First-principles data

1. gas-phase dissociative ionization e⁻ + Rh(EtCp)(CO)2 → Rh(EtCp)(CO) + CO⁺ + 2 e⁻: PBE0-D3(BJ)//ωB97X-D3(BJ) (remark: not checked against measurements; a ground state's spin is unsure) thermodynamic energy threshold E_thr at 0 K 16.38 eV
2. gas-phase dissociative electron attachment e⁻ + MoOCl(NEtMe) → MoCl(NEtMe)⁻ + O: PBE0-D3(BJ)//ωB97X-D3(BJ) (remark: not checked against measurements; a ground state's spin is unsure) thermodynamic energy threshold E_thr at 0 K 5.26 eV
3. GaI2⁺ formation from gas-phase GaFI2 (e⁻ + GaFI2 → GaI2⁺ + F + 2e⁻): CCSD(T)//ωB97X-D3(BJ) (remark: not checked against measurements) thermodynamic energy threshold E_thr at 0 K 12.47 eV
4. the gas-phase dissociative ionization e⁻ + Zr(allyl)Cl3 → Zr(allyl)Cl2 + Cl⁺ + 2 e⁻: ωB97M-V//ωB97X-D3(BJ) (remark: not checked against measurements) thermodynamic energy threshold E_thr at 0 K 17.41 eV